DFT (r2SCAN) predicts that a configurationally random alloy of W0.5Au0.5 in Im-3m, #229 (remark: The cell didn't keep the structure that is given, since its atoms lie 0.37 Å (rms) from their sites and it was strained by 9%, so its values are those of a distorted form) has a mean lengths of the given structures bonds (W–W) of 2.74 Å, a mean lengths of the given structures bonds (W–Au) of 2.87 Å and a mean lengths of the given structures bonds (Au–Au) of 2.87 Å.
hybrid DFT (HSE06) gives Ag migration by the interstitial mechanism in Y2O3 (bixbyite, charge +1) (remark: this method missed its lab check) a migration barrier (in all three dimensions) of 0.47 eV.
DFT (r2SCAN) predicts that PrCuGe2(131) surface in Cmcm, #63 (Cu termination above Ge) has a surface energy of 0.88 J/m².
PBE0 gives Zr on Si's site next to interstitial O in alpha-quartz SiO2 in P3221 a binding energy (positive if they attract) (Zr_Si(0) + O_i(+1) → Zr_Si–O_i(+1)) of 0.88 eV, a binding energy (positive if they attract) (Zr_Si(0) + O_i(0) → Zr_Si–O_i(0)) of 0.40 eV, a binding energy (positive if they attract) (Zr_Si(0) + O_i(-1) → Zr_Si–O_i(-1)) of 0.84 eV and a binding energy (positive if they attract) (Zr_Si(0) + O_i(-2) → Zr_Si–O_i(-2)) of 1.14 eV.
DFT (r2SCAN) gives spinel MnSc2Se4(110) surface (half a plane of Sc termination above Se, from the bulk band edges) an electron affinity of 4.31 eV.
DFT (r2SCAN) predicts that Ti2Cu3(103) surface in I4/mmm, #139 (Cu termination above Ti, Cu and Cu and, on the other side, Ti termination above Cu and Cu) has a mean surface energy of 2.13 J/m² and a mean tensile surface stress averaged over directions of 1.4 N/m.
hybrid DFT (HSE06) gives a tellurium substitutional on antimony (Te_Sb) in Sb2S6O21 in P-1, #2 (2i Wyckoff site with reduced coordinates (0.24, 0.08, 0.74)) (remark: further charges may be stable) a transition level above valence band (+1/-1) of 3.19 eV and a transition level below conduction band (+1/-1) of 2.78 eV.
r2SCAN with HSE06 band edges gives Tm on Y's site in Y2ZnS4 in Pnma (site 4a at 0 0 0, in the growth that favours it most) a formation energy with Fermi level in mid gap of 0.01 eV.
DFT (r2SCAN) gives a configurationally random alloy of LaPd2GaSb in P4/nmm, #129 a formation energy of -0.93 eV per atom.
r2SCAN with HSE06 band edges predicts that a silicon substitutional on antimony (Si_Sb) in trirutile zinc antimonate (under the most favorable growth conditions for the defect) has a formation energy with Fermi level in mid gap of 3.09 eV.
r2SCAN with HSE06 band edges predicts that a beryllium substitutional on aluminum (Be_Al) in calcium titanate-type magnesium aluminum oxide (under the most favorable growth conditions for the defect) (remark: further charges may be stable) has a formation energy with Fermi level at valence band top (charge +1) of 3.25 eV, a formation energy with Fermi level at valence band top (charge 0) of 2.79 eV and a formation energy with Fermi level at valence band top (charge -1) of 4.67 eV.
DFT (r2SCAN) predicts that Er3FeSi3(010) surface in C2/m, #12 (Er3FeSi3 termination above Er3FeSi3) (remark: 4f moments left out) has a moment within spheres of topmost atoms (Fe) of 2.58 μB.
hybrid DFT (HSE06) gives a carbon substitutional on nitrogen complexed with a lithium substitutional on aluminum (C_N–Li_Al) in AlN (aluminum nitride) (remark: C_N–Li_Al(+2) has rearranged away from the named sites; C_N–Li_Al can rearrange into a lower defect) a metastable transition level above valence band (+2/+1) of 2.27 eV and a metastable transition level below conduction band (+2/+1) of 3.33 eV.
DFT (r2SCAN) gives Ge as a dilute alloying solute in Mg5Pd2 in P63/mmc, #194 (remark: it replaces Pd) a heat of solution at saturation of 0.08 eV and a change of volume of 4.2 Å³ per solute atom.
r2SCAN+rVV10 with HSE06 band edges gives an yttrium self-interstitial (Y_i) in Y2Se3 (yttrium sesquiselenide) in Fddd, #70 (under the most favorable growth conditions for the defect) (remark: further charges may be stable) a formation energy with Fermi level in mid gap of -2.15 eV.
hybrid DFT (HSE06) predicts that a (001) slab of K2S2O8 (potassium peroxydisulfate) in P-1, #2 (O termination above O and K, from the bulk band edges) has an ionization potential of 8.19 eV.
r2SCAN+U gives Sr2MnGe2O7(110) surface in P-421m, #113 (GeO termination above 2 O, from the bulk band edges) an ionization potential of 5.01 eV.
r2SCAN+U predicts that a configurationally random alloy of LaTi0.625Ga0.375O3 in Pnma, #62 has a volume of 12.3 Å³ per atom.
hybrid DFT (HSE06) gives AgCuInGaTe4(110) surface in I-4, #82 (Te termination above AgGa, from the bulk band edges) an electron affinity of 4.17 eV.
r2SCAN+U predicts that BaVOF4(100) surface in Fdd2, #43 (OF (out of OF3) termination above 2 F (out of OF3) and Ba2V2F2) has a moment within spheres of topmost atoms (V) of 0.72 μB.
hybrid DFT (HSE06) predicts that a configurationally random alloy of GdTi0.625Al0.375O3 in Pnma, #62 has a calculated band gap of 2.24 eV.
DFT (r2SCAN) gives the (10-10) surface of La3MnGaS7 in P63 (ending in half a plane of Mn over S) an outer atoms move out from slab middle (Mn) of -0.44 Å.
DFT (r2SCAN) gives α-potassium hydrogen fluoride(101) surface in I4/mcm, #140 (half a plane of K termination above F) a tensile surface stress averaged over directions of 0.1 N/m.
DFT (r2SCAN) predicts that the (210) surface of MgIn2O4 in P4122 (ending in half a plane of Mg2O4 over MgIn3O4) has a filled surface states above valence top of 0.63 eV and a tensile surface stress averaged over directions of 0.8 N/m.
r2SCAN+rVV10 gives B1 yttrium antimonide(110) surface (YSb termination above YSb) a work function of 4.06 eV.
r2SCAN+rVV10 with HSE06 band edges predicts that an antimony substitutional on tin (Sb_Sn) in Ag2SnSeS2 in Cmc21, #36 (under the most favorable growth conditions for the defect) has a formation energy with Fermi level in mid gap of 0.63 eV.
PBE0 predicts that C on O's site next to Zn on Ga's site in beta-Ga2O3 in C2/m (remark: the host may rearrange around C_O–Zn_Ga(+5); C_O–Zn_Ga(+5) may not be converged) has a binding energy (positive if they attract) (C_O(+4) + Zn_Ga(+1) → C_O–Zn_Ga(+5)) of 4.12 eV.
DFT (r2SCAN) predicts that a (210) slab of CaO (calcia) (CaO termination above CaO) has a surface energy of 1.27 J/m². In experiments on CaO (Fm-3m), the mean surface energy is 1.31 J/m² (heat of solution).
r2SCAN+rVV10 with HSE06 band edges gives interstitial N in Sr3BiN in Pm-3m (in the growth that favours it most) a formation energy with Fermi level at valence band top (charge +1) of 1.08 eV, a formation energy with Fermi level at valence band top (charge 0) of 1.59 eV, a formation energy with Fermi level at valence band top (charge -1) of 2.29 eV and a formation energy with Fermi level at valence band top (charge -2) of 4.17 eV.
DFT (r2SCAN) predicts that a configurationally random alloy of Nb5SeTe3 in I4/m, #87 has a volume of 21.5 Å³ per atom.
hybrid DFT (HSE06) predicts that N on Te's site in BaAgTeF in P4/nmm has a transition level above valence band (+1/0) of 0.06 eV, a transition level below conduction band (+1/0) of 2.46 eV, a transition level above valence band (0/-1) of 0.90 eV and a transition level below conduction band (0/-1) of 1.62 eV.
DFT (r2SCAN) gives BaRuZn2Ga(110) surface in P4/mmm, #123 (half a plane of Zn termination above BaRuGa) a tensile surface stress averaged over directions of 0.4 N/m.